First-principles data

[DFT (r2SCAN)] Hf2CrN3 (space group C2/m), C2/m order (remark: doubtful: it includes the strain energy of another functional's geometry): E_form = -1.52 eV/atom
[DFT (PBEsol)] GeSi₅ (space group Imm2), +3% [001] uniaxial strain, lateral dimensions fixed: energy relative to the unstrained structure = 8.428 meV/atom, tension-positive uniaxial stress = 4.359 GPa
[BLYP] CrHfN₃Ti (space group Imm2), +2% equibiaxial strain in (001), other strain components zero: net magnetic moment μ = 0.33 μB per atom
[DFT (LDA)] SnSi3 (space group P-4m2): volumetric mass density = 3.685 g cm⁻³, nearest-neighbor distance averaged over all atoms = 2.420 Å, unit-cell parameter a = 4.004 Å, unit-cell parameter c = 5.705 Å, mean Sn-site bond distance (CN = 4) = 2.541 Å